DFT results

Crystal  Symmetry  Functional  Result
HfZnCuAl  F-43m  r2SCAN+SOC  formation energy -0.22 eV/atom
BaSn2O3  Imma  DFT-r2SCAN  electron effective mass m* 0.28 m0